We ran PET-OMat-S (machine-learned potential) on vanadium substituting for niobium in hexagonal NbS4W [P-6m2, no. 187] (1 in 4) (remark: doubtful: it includes the strain energy of another functional's geometry) and found that its substitution energy E_sub is 0.41 eV.
When neutral Sn_Ge in monoclinic ordered Ge0.5SiSn0.5C [Cm, no. 8] (36-atom cell, from the pure elements) is calculated with GGA-PBEsol, the E_f is 1.26 eV.
We ran r²SCAN+rVV10 on an atomically thin sheet of trigonal SSeSi [P3m1, no. 156] (1 layer) and found that its electron band mass is 0.25 mₑ.
When rhombohedral LiS2Sc [R-3m, no. 166] is calculated with B3LYP, the computed width of the largest electronic gap close to E_F is 2.957 eV and the computed HOMO-LUMO gap is 2.957 eV.
When Co_Li in monoclinic GeLiO5Ta [C2/c, no. 15] (1 in 4) is calculated with GGA-PBEsol, the a-axis length is 7.629 Å, the length of lattice vector b is 8.069 Å, the c-axis length is 7.555 Å, the ⟨d⟩ from the doped site to its 3 NNs is 2.021 Å and the ΔV_atom/V_atom is -0.192 %.
When monoclinic CdO2Sn [Cm, no. 8] is calculated with GGA-PBEsol, the volume per atom is 18.4 Å^3/atom.
When hexagonal lithium phosphide [P6/mmm, no. 191] is calculated with GGA-PBEsol, the a-axis length is 4.352 Å, the c-axis length is 4.737 Å, the density ρ is 1.107 g/cc, the mean nearest-neighbor separation is 2.441 Å and the P–neighbour distance averaged over the 8 closest atoms is 2.477 Å. Experiment gives Li3P (hexagonal, P63/mmc) a density of 1.44 g/cm³ (calculated from X-ray cell).
We ran GGA-PBE on a neutral Ti vacancy in a sheet of TiGaCl6 (32-atom cell) and found that its electron affinity χ is 5.74 eV.